DFT results

Compound	Symmetry	Functional	Remark	Result
NaLiS	P4/nmm	r2SCAN+rVV10	-	formation energy -1.41 eV/atom
Ga3AsS2	P3m1	r²SCAN	-	volume 22.7 Å³/atom
KAc5Te6S6	Pmm2	r2SCAN+rVV10	-	volume 29.3 Å³/atom
ZrGeSb	P4/nmm	r²SCAN	-	formation energy -0.65 eV/atom
RaGe2Br6	R3	r2SCAN+rVV10	-	volume 36.2 Å³/atom
Li2ZnGa	P63/mmc	r2SCAN+rVV10	-	share of sunlight that a flat surface absorbs 40 %; plasmonic quality −ε1/ε2 at 555 nm 0.00; reflectance at 555 nm 45 %; transmittance of daylight through a film 10 nm thick 40 %; contrast of the reflectance between polarisations at 555 nm 4 points; ratio of the second-greatest to the greatest of the three principal plasma energies 1
LuAlF6	C2/m	r²SCAN	without LO-TO splitting	highest zone-center phonon 661 cm-1
RbNbO3	R3m	HSE06	-	calculated least direct gap 5.11 eV; density 5.48 g/cm³; energy above competing phases 74 meV/atom